{"compound": "orthorhombic TiMo", "space_group": "Cmmm, No. 65", "system": "(100) facet, film thickness 7.9 Å", "method": "optB86b-vdW", "density of electronic states g(E) within roughly 0.2 eV on either side of the Fermi level [states/eV per atom]": 1.304}
{"compound": "tetragonal Hf2Ga", "space_group": "I4/mcm, No. 140", "method": "DFT-PBE", "density of electronic states g(E) within roughly 0.2 eV on either side of the Fermi level [states/eV per atom]": 0.946}